{"formula": "NiSnF6", "sg": "R-3", "xc": "r²SCAN+U", "C15 [GPa]": -2.1}
{"formula": "Pt5PdSc6", "sg": "Cmmm", "xc": "DFT-r2SCAN", "C11 [GPa]": 211, "C12 [GPa]": 102, "C13 [GPa]": 124, "C22 [GPa]": 200, "C23 [GPa]": 123, "C33 [GPa]": 189}
{"formula": "BiRhCa4", "sg": "C2/c", "xc": "DFT-r2SCAN", "C11 [GPa]": 57.4, "C12 [GPa]": 12.3, "C13 [GPa]": 16.1, "C22 [GPa]": 53.4, "C23 [GPa]": 16.9, "C33 [GPa]": 65.3}
{"formula": "TiCr2MnO6", "sg": "R3", "xc": "r²SCAN+U", "C15 [GPa]": 2.5}